Computed values

Compound; Theory; Remark; Interlayer mass-transport rate per path, exchange mechanism, downward, at 25 °C [s⁻¹]; Interlayer mass-transport rate per path, exchange mechanism, downward, at 100 °C [s⁻¹]; Interlayer mass-transport rate per path, exchange mechanism, downward, at 250 °C [s⁻¹]; Interlayer mass-transport rate per path, exchange mechanism, downward, at 400 °C [s⁻¹]
isolated Ag adatom at the A-type step (square microfacet) of Hf(0001); transition-state theory on r2SCAN+rVV10 with PBEsol's prefactor; "this method missed its lab check on barriers; the slab's magnetism may be an artefact; the prefactor is assumed, and may be tenfold off"; 1.3e-07; 0.00085; 20; 5200